DFT results

a-SiO2 (4.1 OH/nm²), band of the Si-O stretch of OH bonded to Si (mixed with the motion of the slab's own bonds; the lower in wavenumber of 2 such; 4 modes per cell) at the reacting site before the step O-H* + Si(nPr)(OMe)3 → O-Si(OMe)3* + C3H8, 1.5 nm² surface cell
functional: r2SCAN+rVV10
remark: not checked against measurements; one small patch, and a learned potential made the glass
infrared intensity (per cell, field normal to the surface): 270 km/mol